DFT results

According to DFT-PBEsol, Ca2SiAl [Cmcm, orthorhombic] (same cell size and shape as Ca2GaAl) has a calculated energy band gap of 0.0 eV.

At the HISS level, GaBa [R-3m, rhombohedral] (+1.5% [11-20] uniaxial strain) shows a calculated energy band gap of 0.0 eV.

Experiment gives unstrained HfSiO4 (amorphous) a band gap of 6.0 eV. According to OFR2, zircon-type hafnium silicate (+1.5% (001) biaxial strain) has a calculated energy band gap of 5.4 eV.

According to PBEsol+DMFT, CsCo2P2 [I4/mmm] (+1.6% uniaxial strain along [001]) has a calculated energy band gap of 0.0 eV.

According to DFT-HSE06, Pb3HgS3Te [Pmm2] has a calculated energy band gap of 0.3 eV.

According to HSE12s, Heusler TiNi2Ga [Fm-3m] has a calculated energy band gap of 0.0 eV.

At the DFT-HSE06 level, MoTaNb2 [Cmm2, orthorhombic] shows a calculated energy band gap of 0.0 eV.

At the vdW-DF3-opt2 level, In4CdMgO8 [F-43m, cubic] shows a calculated energy band gap of 1.4 eV.